Computed values

Ti2VO6 [P42/mnm] by r2SCAN+U => heat of formation -3.00 eV/atom